DFT results

Formula & Space group & System & Theory & Hole mass (harmonic mean over directions) [m_e] & Energy relative to the unstrained cell [meV/atom] & Mean in-plane stress, positive in tension [GPa] \\
\hline
ordered Cd0.4Zn0.6Se & #119 & +3.6% (001) biaxial strain, out-of-plane dimension fixed & GGA-PBEsol & 0.165 & 22.95 & 3.854 \\